DFT-r2SCAN run on a-InGaZnO4 obtained at a quenching rate of 270 K ps⁻¹, Zn atom (bonded to 4 O; 2.81 Å from the defect) at an O vacancy holding one H (charge +1; as H on metal; the missing O was bonded to 2 In and 2 Zn; nearest metals In at 1.9 Å, In at 2.4 Å, Zn at 2.8 Å, Zn at 2.8 Å and Zn at 3.0 Å) (remark: such values missed their lab check; a learned potential made the glass) finished: ⁶⁷Zn NQCC (C_Q) = 18.9 MHz, asymmetry parameter η of the electric field gradient tensor = 0.44
ωB97M-V/SMD//B3LYP-D4 run on the aqueous cleavage of the Si-Si bond of SiH2(OH)-SiH2BH3⁻ (a cluster model of boron-doped silicon) by OH⁻, 3 further explicit waters, etchant at 1 mol/L, associative path (remark: this method missed its lab check; continuum solvation is poor at so high a charge) finished: G(product complex) − G(separated reactants) at 25 °C = -110.5 kJ/mol
DFT-r2SCAN run on interstitial N at the coincidence interface of B20 CoSi(001) with O-terminated α-quartz SiO2(0001), area per solute 1.54 nm², supercell with 8:7 surface cells, rotation angle 0°, in-plane strains in SiO2 of 2.9% and 1.8% (remark: not checked against measurements; an idealized interface, with no sites tried inside the SiO2; the partner has distorted; the host has moments that may be an artifact; the interface was relaxed in a higher electronic state) finished: segregation energy at the most stable site, relative to an interstitial site in bulk CoSi (negative = favourable) = -3.45 eV
r²SCAN+rVV10//rev-vdW-DF2 run on SiFI3 adsorbed on tetragonal MoSi2(110) with mixed Mo/Si termination (remark: the same calculation in rev-vdW-DF2 missed its lab check) finished: adsorption energy (negative values indicate binding) = -3.02 eV, formation energy ΔEf with respect to gaseous HF, SiH4, HI and H2 = -6.35 eV
optB88-vdW//rev-vdW-DF2 run on the reaction Mo(N(CH3)2)3N* + H* → Mo(N(CH3)2)2N* + HN(CH3)2* on Mo/N-terminated β-Mo2N(001) (remark: the same calculation in rev-vdW-DF2 missed its lab check) finished: barrier height from the separately adsorbed reactants = 1.48 eV
HSE06 ΔSCF on r²SCAN geometries run on hafnon (HfSiO4), Sn_Hf defect, charge 0, atom: Si with 4 O at 1.62 to 1.63 Å, 3.6 Å from the defect (remark: such values missed their lab check; the frozen core may make Si's shifts 10 to 20% too large) finished: ΔBE(Si 2p) vs. defect-free bulk = 0.07 eV
rev-vdW-DF2 run on NH3(ads) on CO-precovered Mo(110) with a CO areal density of 12.5 × 10^14 cm⁻², 1.12 nm² of surface per periodic cell (remark: this method missed its lab check on clean surfaces) finished: adsorption energy (negative values indicate binding) = -1.00 eV, adsorption energy penalty vs. the clean surface (positive = weaker binding) = 0.12 eV
HISS run on H interstitial close to the Si(001)/Al2O3 interface, 0.2 Å into the Si from interface 2, the lower (001) face of Si against Al2O3, bonded to 1 O at charge +1, bonded to 1 Si at charge -1 (remark: one site in one model; shallow levels aren't counted; its depth differs with its charge) finished: equilibrium charge state at EF = E_VBM of Si = 1 e, charge state of lowest formation energy at the Si conduction band minimum = -1 e
DFT-PBEsol run on planar-constrained hexagonal h-Ga0.75Sc0.25N with 16.7% of the cations replaced by La, fully relaxed, single Ga28Sc12La8N48 SQS (remark: not checked against measurements) finished: a lattice parameter = 3.565 angstrom, c = 4.770 angstrom
transition-state theory on rev-vdW-DF2//r²SCAN+rVV10 run on amorphous SiO2 with 4.1×10¹⁴ OH/cm², (cyclopentadienyl)tris(dimethylamido)hafnium adsorbed on a full inhibitor layer of trimethoxy(propyl)silane (bound by Si(nPr)(OMe)3 + H* → SiC5H13O2* + CH4O; 2.8 per nm²), 1.45 nm² supercell, gas pressure 10 Pa (remark: not checked against measurements; one patch of a glass that a learned potential made; the slab has a lower form; with estimated vibrations) finished: log10 of the equilibrium site occupancy (fraction of sites) by the intact molecule at 250 °C, neglecting reactions = -10.0
r²SCAN + a Boltzmann size-effect model run on CaCu5-type SrCu5, no grain boundaries, completely diffuse surface scattering, orientation average (remark: not checked against measurements; its bulk resistivity comes from a calculation that missed its lab check) finished: resistivity at 295 K for a film thickness of 5 nm = 23.8 μΩ·cm, resistivity at 295 K for a film thickness of 10 nm = 17.8 μΩ·cm, resistivity at 295 K for a film thickness of 20 nm = 14.5 μΩ·cm, resistivity at 295 K for a film thickness of 50 nm = 12.4 μΩ·cm
ωB97M-V//ωB97X-D3(BJ) run on gas-phase DEA reaction e⁻ + CuCl → Cu⁻ + Cl (remark: not checked against measurements) finished: minimum energy thermochemically required for the reaction at 0 K = 2.70 eV
r²SCAN+rVV10 run on V_O at the 180° (010) domain wall in orthorhombic Pca2_1 HfO2, unflipped tetragonal distortion, zero polar-layer shift across the wall, q = +2, defect at x = 0.25, y = 0.75, z = 0.25 of the nonpolar parent cell, 3-fold O site, areal density 1/(53 Å²) on the wall, wall migration with oxygen remaining in the same tetrahedral hole (remark: not checked against measurements) finished: activation energy for motion of an equal area of pristine domain wall = 0.264 eV
ωB97M-V//ωB97X-D3(BJ) run on the gas-phase dissociation Ni(CO)3(thf)⁺ → Ni(CO)2(thf)⁺ + CO, thf: tetrahydrofuran (remark: not checked against measurements; far from the other functionals; the double hybrid and the other functionals disagree) finished: 0 K dissociation energy = 0.60 eV
rev-vdW-DF2 run on solid Ga2(C2H6NO)2(Me)4 (C2H6NO has SMILES CN(C)[O-]), crystalline molecular solid, P21/c symmetry, primitive-cell Z = 2 finished: shortest intermolecular Ga···C distance = 4.18 angstrom
r²SCAN+rVV10 run on clean TiN(100) surface, reaction [C6H6N]* + Mo(NtBu)2(NMe2)2 → NMe2* + [C6H6N]Mo(NtBu)2(NMe2) (Mo(NtBu)2(NMe2)2 = bis(tert-butylimido)bis(dimethylamido)molybdenum) at a full inhibitor layer of aniline (bound by aniline → C6H6N* + ½ H2; 4.5 per nm²), cell footprint 1.78 nm² (remark: not checked against measurements; from a constrained structure, not a true saddle) finished: ETS relative to the separated reactants = 5.09 eV